Computed values

Q: What does PBE0-D3(BJ)//ωB97X-D3(BJ) give for gaseous WCl4(OH) (name: tetrachloro(hydroxo)tungsten) (remark: not checked against measurements)?
A: The vertical ionization potential is 8.61 eV, the AIE is 8.31 eV, the vertical electron affinity (VEA) is 2.79 eV, the EA_adiab is 3.04 eV and the vertical electron detachment energy of the anion is 3.36 eV.

Q: What does CCSD(T)//ωB97X-D3(BJ) give for gaseous ZnMe(NEtMe) (name: (ethylmethylamido)(methyl)zinc) (remark: not checked against measurements)?
A: The vertical ionization potential is 7.55 eV and the AIE is 7.36 eV.

Task: estimate the ωB97M-V//ωB97X-D3(BJ) result for gaseous ZrF4(SMe2) (name: (dimethyl sulfide)tetrafluorozirconium) (remark: not checked against measurements).
Answer: vertical ionization potential 10.22 eV, IP_ad (cation is a complex of weakly interacting fragments) 8.99 eV and AEA (anion consists of loosely bound fragments) 0.61 eV

Q: What does ωB97M-V//ωB97X-D3(BJ) give for gaseous BH2(iPr) (name: isopropylborane)?
A: The vertical ionization potential is 10.72 eV and the AIE is 9.51 eV.

Task: estimate the PBE0-D3(BJ)//ωB97X-D3(BJ) result for gaseous TiFCl2 (name: dichlorofluorotitanium).
Answer: vertical ionization potential 9.41 eV

Task: estimate the r²SCAN-D4//ωB97X-D3(BJ) result for gaseous Ni(CO)3(py) (name: tricarbonyl(pyridine)nickel) (remark: not checked against measurements; the double hybrid and the other functionals disagree).
Answer: vertical ionization potential 7.70 eV and AIE 7.43 eV

Task: estimate the r²SCAN-D4//ωB97X-D3(BJ) result for gaseous GaMe(NEt2) (name: (diethylamido)(methyl)gallium) (remark: not checked against measurements).
Answer: vertical ionization potential 7.10 eV, AIE 5.71 eV, vertical electron affinity (VEA) 0.62 eV, EA_adiab 1.19 eV and vertical electron detachment energy of the anion 1.51 eV

Task: estimate the ωB97M-V//ωB97X-D3(BJ) result for gaseous OsOF4 (name: tetrafluorooxoosmium) (remark: not checked against measurements; far from the other functionals).
Answer: vertical ionization potential 11.53 eV and AIE 11.20 eV

Q: What does r²SCAN-D4//ωB97X-D3(BJ) give for gaseous TaF(OH) (name: fluoro(hydroxo)tantalum) (remark: not checked against measurements; a ground state's spin is unsure)?
A: The vertical ionization potential is 7.72 eV, the AIE is 7.31 eV, the vertical electron affinity (VEA) is 0.72 eV, the EA_adiab is 0.72 eV and the vertical electron detachment energy of the anion is 0.76 eV.

Q: What does B2GP-PLYP-D3(BJ)//ωB97X-D3(BJ) give for gaseous Sb(NMe2)2 (name: bis(dimethylamido)antimony) (remark: not checked against measurements)?
A: The vertical ionization potential is 6.21 eV, the AIE is 5.88 eV, the vertical electron affinity (VEA) is 0.55 eV, the EA_adiab is 1.04 eV and the vertical electron detachment energy of the anion is 1.27 eV.

Q: What does PBE0-D3(BJ)//ωB97X-D3(BJ) give for gaseous PH2(OH) (name: hydroxyphosphine) (remark: not checked against measurements)?
A: The vertical ionization potential is 9.86 eV and the AIE is 9.04 eV.

Task: estimate the ωB97M-V//ωB97X-D3(BJ) result for gaseous Hhfac (name: hexafluoroacetylacetone (enol)).
Answer: vertical ionization potential 10.60 eV, AIE 10.18 eV and EA_adiab 1.66 eV

Task: estimate the CCSD(T)//ωB97X-D3(BJ) result for gaseous HfH4 (name: hafnium tetrahydride) (remark: not checked against measurements).
Answer: vertical ionization potential 11.13 eV, adiabatic ionization energy (rearranged cation) 8.93 eV, vertical electron affinity (VEA) 0.21 eV, EA_adiab 0.47 eV and vertical electron detachment energy of the anion 0.80 eV

Task: estimate the ωB97M-V//ωB97X-D3(BJ) result for gaseous TaCl4(O2CH) (name: tetrachloro(formato)tantalum) (remark: not checked against measurements).
Answer: vertical ionization potential 11.33 eV, AIE 10.25 eV, vertical electron affinity (VEA) 2.33 eV, EA_adiab 2.63 eV and vertical electron detachment energy of the anion 2.93 eV

Q: What does r²SCAN-D4//ωB97X-D3(BJ) give for gaseous SiCl (name: chlorosilylidyne radical) (remark: not checked against measurements)?
A: The vertical ionization potential is 7.58 eV, the vertical electron affinity (VEA) is 1.21 eV and the vertical electron detachment energy of the anion is 1.52 eV.

Task: estimate the B2GP-PLYP-D3(BJ)//ωB97X-D3(BJ) result for gaseous B(SiH3)3 (name: tris(silyl)borane) (remark: not checked against measurements).
Answer: vertical ionization potential 9.86 eV, adiabatic ionization energy (rearranged cation) 8.62 eV, vertical electron affinity (VEA) 1.48 eV, EA_adiab 1.88 eV and vertical electron detachment energy of the anion 2.22 eV

Q: What does CCSD(T)//ωB97X-D3(BJ) give for gaseous HNSi (name: iminosilylene)?
A: The vertical ionization potential is 10.59 eV and the AIE is 10.27 eV.

Task: estimate the PBE0-D3(BJ)//ωB97X-D3(BJ) result for gaseous NbO2F (name: fluorodioxoniobium) (remark: not checked against measurements).
Answer: vertical ionization potential 10.97 eV, AIE 10.63 eV, vertical electron affinity (VEA) 2.16 eV, EA_adiab 2.29 eV and vertical electron detachment energy of the anion 2.45 eV

Q: What does ωB97M-V//ωB97X-D3(BJ) give for gaseous CFClI (name: chlorofluoroiodomethyl radical) (remark: not checked against measurements)?
A: The vertical ionization potential is 8.57 eV, the vertical electron affinity (VEA) is 0.92 eV, the EA_adiab is 2.31 eV and the vertical electron detachment energy of the anion is 3.33 eV.

Q: What does CCSD(T)//ωB97X-D3(BJ) give for gaseous Bi(SiH3)3 (name: tris(silyl)bismuth) (remark: not checked against measurements)?
A: The vertical ionization potential is 8.73 eV, the AIE is 7.82 eV, the EA_adiab is 0.43 eV and the vertical electron detachment energy of the anion is 1.40 eV.

Q: What does ωB97M-V//ωB97X-D3(BJ) give for gaseous As(NH2)2 (name: diamidoarsenic) (remark: not checked against measurements)?
A: The vertical ionization potential is 6.97 eV, the AIE is 6.32 eV, the EA_adiab is 0.62 eV and the vertical electron detachment energy of the anion is 0.94 eV.

Q: What does ωB97M-V//ωB97X-D3(BJ) give for gaseous Hf(NMe2)2(OH)2 (name: bis(dimethylamido)dihydroxohafnium) (remark: not checked against measurements)?
A: The vertical ionization potential is 7.72 eV and the AIE is 7.13 eV.

Q: What does r²SCAN-D4//ωB97X-D3(BJ) give for gaseous AsFBr2 (name: dibromofluoroarsine) (remark: this method's mean absolute error is over its lab check's limit)?
A: The vertical ionization potential is 10.28 eV.

Task: estimate the B2GP-PLYP-D3(BJ)//ωB97X-D3(BJ) result for gaseous TeH(OEt) (name: ethoxohydridotellurium) (remark: not checked against measurements).
Answer: vertical ionization potential 8.46 eV, AIE 8.13 eV, EA_adiab 0.71 eV and vertical electron detachment energy of the anion 1.59 eV